Compound  Functional  Remark  log10 of an upper bound on the high-pressure rate constant in s⁻¹ at 200 °C  log10 of an upper bound on the high-pressure rate constant in s⁻¹ at 300 °C  log10 of an upper bound on the high-pressure rate constant in s⁻¹ at 400 °C
gas-phase reaction [Sc(OMe)3]2 → 2 Sc(OMe)3  a collision-limit estimate on ωB97M(2)//PBE0-D3(BJ)  not checked against measurements  -8.4  -3.3  0.3
gas-phase reaction SiEt3 → SiEt2 + Et  a collision-limit estimate on CCSD(T)//PBE0-D3(BJ)  not checked against measurements  -7.3  -2.6  0.7